First-principles data

PET-OMat-S+D3(BJ) (machine-learned potential) run on Cu2CdSiTe4 (Fmm2, #42) finished: cell volume per atom = 27.4 Å³ per atom
HSE06 run on rock-salt ScN (Fm-3m), -0.75% biaxial strain in the (110) plane finished: calculated Eg (direct) = 1.924 eV, strain energy per atom = 2.053 meV per atom, ⟨σ∥⟩ (tension positive) = -3.926 GPa [experimental value: unstrained ScN (rock-salt, Fm-3m): smallest direct gap 2.1 eV]
r2SCAN+D4 run on Mg2Hg3SeSTe3 (C2221, #20) finished: me* = 0.09 m0
PET-OMat-S (machine-learned potential) run on Cd4Te3S (Pm-3m, #221) finished: cell volume per atom = 27.0 Å³ per atom